First-principles data

At the r2SCAN meta-GGA level, the (102) face of YScPt$_2$Ga$_4$ [Amm2] (Y termination above 2 Ga and, on the other side, Sc termination above Ga) shows an average surface energy of 1.49 J m⁻² and a mean direction-averaged surface stress (tensile positive) of 1.7 N/m.
According to r2SCAN+rVV10, the (101) surface of BaZnBi2 [I4/mmm] (ending in Bi over Bi and Zn and, on the other side, ending in Bi over Zn) has an average surface energy of 0.56 J m⁻² and a mean direction-averaged surface stress (tensile positive) of 0.7 N/m.
According to r2SCAN meta-GGA, the (001) face of MgAgAu$_4$ [C2/m] (MgAu$_2$ termination above AgAu$_2$ and, on the other side, AgAu$_2$ termination above MgAu$_2$) has an average surface energy of 0.87 J m⁻² and a mean direction-averaged surface stress (tensile positive) of 2.1 N/m.
At the r2SCAN meta-GGA level, the (111) face of cubic Laves phase CaAl$_2$ (a half-occupied layer of Ca termination above Al and, on the other side, a half-occupied layer of Ca termination above 3 Al) shows an average surface energy of 1.03 J m⁻² and a mean direction-averaged surface stress (tensile positive) of 1.1 N/m.
At the r2SCAN meta-GGA level, the (0001) face of UPtAl [P$\bar{6}$2m] (Pt$_2$Al$_3$ termination above U$_3$Pt and, on the other side, U$_3$Pt termination above Pt$_2$Al$_3$) shows an average surface energy of 1.73 J m⁻² and a mean direction-averaged surface stress (tensile positive) of 2.0 N/m.
At the r2SCAN+rVV10 level, the (102) face of AgCu$_3$In$_4$Te$_8$ [P1] (2 Te termination above AgCuIn$_2$ and, on the other side, Te termination above Cu$_2$In$_2$Te$_2$) shows an average surface energy of 0.45 J m⁻² and a mean direction-averaged surface stress (tensile positive) of 0.4 N/m.
According to r2SCAN meta-GGA, the (0001) face of GdNi$_3$ [R$\bar{3}$m] (Ni termination above Gd and, on the other side, Gd termination above 3 Ni) has an average surface energy of 1.57 J m⁻² and a mean direction-averaged surface stress (tensile positive) of 3.4 N/m.
At the r2SCAN meta-GGA level, the (110) face of NdMgSn [I4/mmm] (NdSn termination above Mg and, on the other side, Mg termination above NdSn) shows an average surface energy of 0.96 J m⁻² and a mean direction-averaged surface stress (tensile positive) of 0.6 N/m.
At the r2SCAN+rVV10 level, the (111) face of Ba$_5$P$_9$ [Fdd2] (Ba termination above P, P, P and Ba and, on the other side, Ba termination above BaP) shows an average surface energy of 0.77 J m⁻² and a mean direction-averaged surface stress (tensile positive) of 0.3 N/m.
According to r2SCAN meta-GGA, the (010) face of orthorhombic CaZrO$_3$ (CaO termination above O and, on the other side, O termination above Zr) has an average surface energy of 1.30 J m⁻², an occupied surface-state energy referenced to the valence band top of 0.66 eV, a lowest empty surface level below the bottom of the conduction band of 0.32 eV and a mean direction-averaged surface stress (tensile positive) of 0.3 N/m.
According to r2SCAN meta-GGA, the (111) face of NiZnSb [F$\bar{4}$3m] (Zn termination above Ni and, on the other side, Sb termination above Ni) has an average surface energy of 0.97 J m⁻² and a mean direction-averaged surface stress (tensile positive) of -0.3 N/m.
According to r2SCAN meta-GGA, the (210) face of Sc$_2$FeRh$_5$B$_2$ [P4/mbm] (Rh$_2$B$_2$ termination above Rh and, on the other side, Sc termination above Sc and FeRh$_3$) has an average surface energy of 2.38 J m⁻² and a mean direction-averaged surface stress (tensile positive) of 1.9 N/m.
According to r2SCAN meta-GGA, the (110) face of Ta$_4$Rh$_5$ [I4/mmm] (3 Rh termination above 2 Ta and, on the other side, 2 Ta termination above Rh) has an average surface energy of 2.83 J m⁻² and a mean direction-averaged surface stress (tensile positive) of 2.2 N/m.
According to r2SCAN meta-GGA, the (11-21) surface of DyRh3B2 [P6/mmm] (ending in Rh over DyRh2B2 and, on the other side, ending in DyRh2B2 over Rh) has an average surface energy of 1.94 J m⁻² and a mean direction-averaged surface stress (tensile positive) of 2.4 N/m.
At the r2SCAN meta-GGA level, the (010) face of SrHfO$_3$ [Cmcm] (O termination above Hf$_2$O$_2$ and, on the other side, Sr$_2$O$_2$ termination above O) shows an average surface energy of 1.33 J m⁻², an occupied surface-state energy referenced to the valence band top of 0.84 eV and a mean direction-averaged surface stress (tensile positive) of 1.6 N/m.
At the r2SCAN+rVV10 level, the (010) surface of In4As3P [Pmm2] (ending in InP over InAs and, on the other side, ending in InAs over InAs and InAs) shows an average surface energy of 0.75 J m⁻² and a mean direction-averaged surface stress (tensile positive) of 0.4 N/m.